{"compound": "O8Sn3Ti", "space_group": "Immm, orthorhombic", "method": "GGA-PBEsol", "average ε∞": 5.222, "direction-averaged n(0)": 2.285}
{"compound": "FHLa2S2", "space_group": "P-6m2, hexagonal", "method": "GGA-PBEsol", "average ε∞": 6.755, "direction-averaged n(0)": 2.599, "extraordinary minus ordinary refractive index": -0.022}
{"compound": "RbIrSe2", "space_group": "R3m", "method": "GGA-PBEsol", "remark": "doubtful", "average ε∞": 10.53, "mean phonon thermal conductivity κph at a temperature of 300 K [W m⁻¹ K⁻¹]": 7.324, "basal-plane (⊥ c) lattice thermal conductivity at T = 300 K [W m⁻¹ K⁻¹]": 9.990, "κL along the c axis at 300 K [W m⁻¹ K⁻¹]": 1.993, "orientation-averaged phonon thermal conductivity at 300 K for isotopically pure material [W m⁻¹ K⁻¹]": 7.522, "direction-averaged n(0)": 3.245}
{"compound": "Cl6Li2RbY", "space_group": "R-3, rhombohedral", "method": "BLYP", "average ε∞": 2.488, "direction-averaged n(0)": 1.577, "extraordinary minus ordinary refractive index": -0.093}